Computed values

With r2SCAN+rVV10, we obtain for the etch step (*O)2SiF2 + HF(g) → (*O)SiF3 + *OH (HF breaking the Si-O back bond, with a neighbouring group of the surface as the proton's relay) on α-quartz SiO2(0001) with 9.7 OH per nm², all in geminal Si(OH)2 pairs (1.44 nm² supercell) a bond length of the newly formed Si–F bond in the product state of 1.57 Å, a length of the new O-H bond in the product (shorter of two) of 0.96 Å and a length of the new O-H bond in the product (longer of two) of 0.97 Å. With HSE06-D3(BJ)//r2SCAN+rVV10, we obtain for the reaction O-H* + SnCl4 → O-SnCl3* + HCl (first ligand exchange) on hydroxylated rutile-SnO2(110) carrying 4.7 terminal OH nm⁻² and 4.7 bridging OH nm⁻² (1.29 nm² supercell) (remark: r2SCAN+rVV10 missed its lab check on barriers; a higher saddle may lie on the way; no saddle was found; sensitive to the slab's thickness) a forward reaction barrier from the adsorbed state of 1.19 eV and an energetic span δE, max(E_j − E_i) with state j after state i, desorption included of 1.19 eV. With PBE0-D3(BJ) on r2SCAN+rVV10 geometries, we obtain for the reaction Si-N + HF → Si-F + H-N of one molecule with one Si-N bond in amorphous SiOCN with 11% H (modelled as Si40O40N18C10H14) (at one 1.73 Å bond picked for a low transition state, with the attacked Si bonded to 3 O and 1 N, and the leaving N to 1 H and 2 Si at angles of 116° and 116° to the bond) (remark: the same calculation in r2SCAN+rVV10 missed its lab check on reaction energies; the glass is a bond-switching model) a reaction energy relative to the gas-phase molecule and the pristine glass (negative = exothermic) of -0.45 eV. With ωB97M-V//ωB97X-D3(BJ), we obtain for gaseous SnCl(NMe2)2⁺ (cation of: chlorobis(dimethylamido)tin) (remark: a ground state's spin is unsure) a ground-state multiplicity of 1. Calculations on the gas-phase reaction RuCp(dmpd) + NH3 → RuCp(NH2) + Hdmpd (dmpd: 2,4-dimethylpentadienyl) with PBE0-D3(BJ) (remark: not checked against measurements) yield a reaction enthalpy at 298 K of 215.3 kJ mol⁻¹ and a ΔS of reaction at T = 298 K and p = 1 bar of 73 J/(mol K). Calculations on Al_N defect in a freestanding h-BN monolayer with rev-vdW-DF2 (remark: the same atoms are lower as another defect; depends on the cell's size; a lower bound, as the guest's own compounds aren't counted; not checked against measurements) yield an energy of formation when neutral, boron-rich, taking aluminum from its fcc crystal of 6.15 eV and an energy of formation when neutral, nitrogen-rich, taking aluminum from its fcc crystal of 8.70 eV. Calculations on an In atom (bonded to 5 O; 3.30 Å from the defect) at an O vacancy holding two H (charge 0; as two H on metals; the missing O was bonded to 2 In, 1 Ga and 1 Zn; nearest metals Zn at 2.0 Å, Ga at 2.4 Å, In at 2.5 Å, In at 2.5 Å and Ga at 3.3 Å) in low-density amorphous InGaZnO4 (4.75 g/cm³) with HSE06 on r2SCAN geometries (remark: such values missed their lab check, which had only other elements; a learned potential made the glass) yield an indium-115 quadrupolar coupling C_Q of 217 MHz. With transition-state theory on HSE06-D3(BJ)//r2SCAN+rVV10, we obtain for the reaction O-H* + Hf(NMe2)4 → O-Hf(NMe2)3* + HNMe2 (Hf(NMe2)4 = tetrakis(dimethylamido)hafnium) at a full inhibitor layer of (dimethylamino)trimethylsilane (bound by SiMe3(NMe2) + H* → SiC3H9* + C2H7N; 2.7 per nm²), less one molecule per cell, on a-Al2O3 (7.2 OH/nm²) (1.11 nm² surface unit cell, gas-phase pressure of 10 Pa) (remark: not checked against measurements; one patch of a glass that a learned potential made; the slab has a lower form; with estimated vibrations) an Arrhenius activation energy of the surface reaction starting from the adsorbed state at 250 °C of 0.30 eV, a decadic logarithm of the rate coefficient in s⁻¹ for reaction out of the adsorbed state at 250 °C of 5.7, a log10 of the backward rate constant (s⁻¹) at 250 °C of 6.6 and a log10 of the reactive sticking coefficient at 250 °C of -3.4. With optB88-vdW//rev-vdW-DF2, we obtain for the bond scission of adsorbed CHCHCHC(CH)CHC that gives CCHCHC(CH)CHC* and H* on rhodium (111) (remark: not checked against measurements) a reaction energy at infinite separation of the adsorbed species of -0.07 eV. Calculations on the (Bi_{Si} + Ga_{Si}) complex in diamond cubic Si (Fd-3m, cubic) (charge 0, atom: Ga with 3 Si at 2.36 Å and 1 Bi at 2.67 Å, part of the defect) with HSE06 ΔSCF on r2SCAN geometries (remark: such values missed their lab check, which had only other elements; one k-point can split like atoms by about 0.3 eV) yield a Ga 2p BE shift referenced to the gallium-on-silicon defect with charge -1 of 0.69 eV. With r2SCAN+rVV10, we obtain for Lu,Ta-codoped polar orthorhombic Hf0.5Zr0.5O2 (Pca2₁) with 3.12% Lu and 3.12% Ta on the cation sites (zero external stress, random alloy modelled by one Hf15Zr15LuTaO64 SQS) a cell volume normalized per cation site of 33.52 Å3 and a mean polar shift of the anions from ideal fluorite positions of 0.287 Å. Calculations on La_{Al} in B3 AlSb with r2SCAN+rVV10 yield an unpaired electron number in the q = +1 state of 1, an unpaired electron number in the q = 0 state of 0.0 and a La site-projected magnetic moment inside the PAW augmentation sphere, defect charge +1 of 0.09 μ_B. Calculations on a surface Ru atom (bonded to 6 Al and 4 Ru, and to C and O of the adsorbate; 0.1 Å above the adsorbate-free surface's top heavy atom) beside intact adsorbed CF3COOH on pristine RuAl (110) facet (surface coverage 1.00 nm⁻²) with r2SCAN ΔSCF on r2SCAN+rVV10 geometries (remark: its lab check passed, but had no case like this) yield a Ru 3d5/2 binding energy shift relative to the substrate peak of 0.54 eV, an initial-state Ru 3d5/2 chemical shift referenced to the substrate signal of 0.51 eV and a final-state term of ΔE_B(Ru 3d5/2) relative to the substrate peak of 0.03 eV. With ωB97M-V/SMD//B3LYP-D4, we obtain for the aqueous Si(GeH3)2(OH)-GeH3 + HF2⁻ reaction (Si–Ge cleavage, SiGe cluster model) (3 additional explicit H₂O, etchant at 1 mol L⁻¹, associative reaction path) (remark: this method missed its lab check; a structure keeps a stray imaginary mode) a relative Gibbs energy ΔG of INT2 (bond cleaved, incoming group bound to the central atom, 25 °C, separated reactants as zero) of 38.9 kJ mol⁻¹. With DD-PBE0, we obtain for amorphous In2O3 (remark: a learned potential made the glass; larger cells give narrower gaps) a calculated band gap including tail states of 2.61 eV. With rev-vdW-DF2, we obtain for the reaction Ru(dmbd)(CO)3* → Ru(CH3C(CH)C(CH2)CH3)(CO)3* + H* on Ru(10-15) (dmbd: 2,3-dimethylbutadiene) (remark: this method puts whole depositions too far uphill) a reaction energy at infinite separation of the adsorbed species of -1.45 eV. Calculations on Si_{P} in In4AsP3 (P-43m, cubic) (atomically ordered alloy) with r2SCAN+rVV10 with HSE06 band edges (remark: this method missed its lab check) yield a highest stable charge q of 0.00 e and a lower limit of the stable charge states of -1 e. Calculations on the reaction GeCl4(g) + SiHCl3(g) → GeCl3SiCl3(g) + HCl(g) with CCSD(T)//ωB97X-D3(BJ) (remark: not checked against measurements) yield an enthalpy of reaction at 298 K of 46.4 kJ mol⁻¹. With ωB97M-V//PBE0-D3(BJ), we obtain for the gas-phase reaction MoF2Cl3 → MoF2Cl2 + Cl a DH_298 (bond dissociation enthalpy) of 212.6 kJ mol⁻¹, a Gibbs free energy of reaction at 298 K and 1 bar of 168 kJ mol⁻¹, a Gibbs free energy of reaction at 500 K and 1 bar of 139 kJ mol⁻¹ and a Gibbs free energy of reaction at 700 K and 1 bar of 109 kJ mol⁻¹. With a collision-limit estimate on PBE0-D3(BJ), we obtain for the gas-phase reaction Ge(CH2SiMe3)Cl3 → GeCl3 + CH2SiMe3 (remark: not checked against measurements) a log10 of an upper bound on the high-pressure rate constant in s⁻¹ at 200 °C of -15.3, a log10 of an upper bound on the high-pressure rate constant in s⁻¹ at 300 °C of -9.0 and a log10 of an upper bound on the high-pressure rate constant in s⁻¹ at 400 °C of -4.6. Calculations on the band of the Si-H stretch of SiH3 bonded to Si (the higher in wavenumber of 2 such; one mode per cell) at the reacting site after the step Si2H6(g) → Si2H5* + H* (at neighbouring atoms of two dimers in one row (bare Ge and bare Ge)) on Ge(001)-2×1 surface without adsorbates (2.6 nm² surface cell) with r2SCAN+rVV10 (remark: the product may have lower forms) yield a harmonic wavenumber of 2198 1/cm, a Morse estimate of the anharmonic vibrational wave number of 2120 1/cm and a harmonic frequency of the deuterated isotopologue (D replacing H) of 1578 1/cm. Calculations on benzotriazole adsorbed on Si0.5Ge0.5(100)-(2×1), with one H on each dimer atom (molecular adsorption, coverage 0.82 nm⁻²) with r2SCAN+rVV10 (remark: one random arrangement of the alloy) yield a shortest nonbonded H···H distance between adsorbate and surface of 2.18 Å. With RPBE ΔSCF on r2SCAN+rVV10 geometries, we obtain for a C atom (in C6H14N; bonded to 3 H and C; one of 4 alike) of the adsorbed product of the step SiH3(NiPr2) → SiH3* + NiPr2* on bare Mo(110) (coverage 0.89 per nm²) (remark: its lab check passed, but had no case like this; the product may have lower forms) a BE(C 1s) relative to the Fermi edge with single-line experimental calibration of 284.99 eV. Calculations on Zr-doped rutile TiO2 (1 Zr replacing Ti in 8 formula units) ((110) film biaxially strained by 0%, space group C2/m, indexed on the ideal rutile cell with a ≤ b) with r2SCAN+rVV10 (remark: this method missed its lab check; for one orientation of the dopants; r2SCAN+rVV10 missed a lab check of how strain shifts anatase's soft mode; undoped rutile TiO2 comes out much too soft) yield a soft-mode wavenumber along a of 54 1/cm, a soft TO mode frequency for E ∥ b of 54 1/cm, a soft-mode frequency (E ∥ c) of 79 1/cm, a soft-mode fraction of the ionic dielectric constant along a of 0.27, a b-axis soft-mode contribution normalized to the b-axis ionic dielectric constant of 0.27 and a relative weight of the soft mode in the phonon part of the permittivity (E ∥ c) of 0.58. With r²SCAN, we obtain for the antipolar Pbca phase of ZrO2 with 12.5% C substitution on the cation sublattice (zero external stress, random alloy modelled by one Zr28C4O64 SQS) (remark: not checked against measurements) an energy relative to the m-phase of 65.4 meV per formula unit. With optB88-vdW//rev-vdW-DF2, we obtain for the dissociation of CH3I* into CH3* and I* on the Si-terminated TiSi(210) surface (lattice parameters b < c < a) (remark: not checked against measurements) a reaction energy at infinite separation of the adsorbed species of -0.87 eV. With HSE06, we obtain for V_O + H near the interface of a-SiO2 on a-InGaZnO4 (within non-crystalline InGaZnO4, 2.2 Å from interface no. 1) (remark: one site in one model; the passivant doesn't stay bonded at the defect; its depth differs with its charge) a total spin moment in charge state +3 of 0.00 μ_B, a H–O bond length, the shortest bond of the H atom, in charge state +3 of 0.997 Å and an IAO partial charge on H (charge state +3) of 0.38 e. Calculations on the gas-phase oxidative addition Ir(MeCp) + H2 → IrH2(MeCp) with ωB97X-D3(BJ) yield a molar reaction entropy Δ_rS at T = 298 K and p = 1 bar of -136.4 J/(mol K) and a ZPE correction to ΔH_rxn of 18.4 kJ mol⁻¹. Calculations on the gas-phase reaction MoO2Br2 + SiH(OSiH3)3 → MoO2(Si(OSiH3)3)Br + HBr (second reactant: a molecular model of a hydride; surface modeled: silica) with PW6B95-D3(BJ)//ωB97X-D3(BJ) (remark: not checked against measurements; another of the model's groups binds in the highest saddle, which may lie too low) yield an activation enthalpy at 298 K relative to the separated reactants on the singlet surface of 142.5 kJ mol⁻¹. Calculations on one Pd atom on free-standing single-layer h-BN with a tetravacancy (one N and its three neighbours) having 6 H-terminated rim atoms, one H each (at the energy maximum along the penetration reaction coordinate) with r2SCAN+rVV10 yield a deformation energy, E_def, of the 2D sheet of 0.21 eV. With PBE0-D3(BJ)//ωB97X-D3(BJ), we obtain for gas-phase TiH2F2 fragmenting into TiHF2 and atomic hydrogen (remark: not checked against measurements) a bond dissociation energy at 0 K of 2.27 eV. With rev-vdW-DF2 with HSE06 band edges, we obtain for Mo_{B} in cubic BP (μ_i = μ_i(pure element) for every species) (remark: not converged with the cell's size; not checked against measurements) a formation energy with the Fermi level at midgap of 5.14 eV and a most stable charge state with the Fermi level at midgap of 0.00 e.